Simulation summary

compound  symmetry  system  functional  remark  result
Li2PdBr6  P-31m  sheet, 4 layers  HSEsol  -  calculated direct gap E_g,dir 2.194 eV
Pb3Sn2S4Se  I4mm, No. 107  -  DFT (r2SCAN)  doubtful: it includes the strain energy of another functional's geometry  ΔH_f -0.6 eV atom⁻¹
MnAu2Zn(110) surface  Fm-3m, No. 225  6.6-Å-thick slab  DFT (r2SCAN)  -  density of electronic states g(E) within roughly 0.2 eV on either side of the Fermi level 0.370 states/eV per atom; spin polarization near E_F -17.24 %; highest spin moment of any atom 4.456 μB
ZrNiSi  Imm2, No. 44  substitutional hafnium on the zirconium site (Hf(Zr)) (site 1 of 2), substitution level 1/8  DFT (PBEsol)  -  density of electronic states g(E) within roughly 0.4 eV on either side of the Fermi level 0.573 states/eV per atom
ordered PbSnS0.5Se1.5(110) surface  P4mm, No. 99  11.9-Å-thick slab  DFT (PBEsol)  -  valence band maximum below the vacuum level 4.2 eV
Pd2Al  Pnma, No. 62  substitutional lithium on the aluminum site (Li(Al)), substitution level 1/8  DFT (PBEsol)  -  substitution energy E_sub 1.4 eV
Ga2GeS  I-42d  (110) surface, 15.8 Å film  PBEsol+D3  -  electron affinity (EA) 3.9 eV
GeSiN2O  Cc, No. 9  substitutional gallium on the silicon site (Ga(Si)), Ga doping level: 25%  DFT (PBEsol)  -  net spin magnetisation per cell 0.999 μB; highest spin moment of any atom 0.185 μB
Ca2AgSi3  Fmmm  Sn substituting for Si (site 2 of 2), 1 in 12  r2SCAN-L  doubtful: it includes the strain energy of another functional's geometry  substitution energy E_sub 0.5 eV
Au4Cu5Zn  -  (100)-oriented film, ca. 13 Å thick, in the ordered crystal's own setting  DFT (r2SCAN)  doubtful  density of electronic states g(E) within roughly 0.2 eV on either side of the Fermi level 0.280 states/eV per atom
Ti4CoPd(101) surface  P4/mmm, No. 123  11.4-Å-thick slab  r2SCAN+rVV10  -  WF 3.4 eV
CdHgZnSe3  P1  In substituting for Hg (site 2 of 2), 1 in 4  DFT (r2SCAN)  -  lattice constant a 4.237 Å; cell length b 6.951 Å; c 11.33 Å; average distance from the dopant site to its 4 nearest neighbors 2.674 Å; relative change in mean atomic volume 1.389 %
SrMgPdSi2(100) surface  I-4m2, No. 119  6.3-Å-thick slab  hybrid DFT (HSE06)  -  calculated VBM–CBM gap 0.0 eV
CoPt2Cu2(11-20) surface  R3m, No. 160  4.0-Å-thick slab  EAM (force field)  -  surface energy 2.6 J m⁻²
Ga5N2PAs2  R3m, No. 160  -  DFT (r2SCAN)  without LO-TO splitting  ω_max(Γ) 624 cm⁻¹
AgCd2AlSe4  I-42m  neutral Kr interstitial, 32-atom cell  DFT (r2SCAN)  -  maximum displacement of a host atom from its unrelaxed position 1.911 Å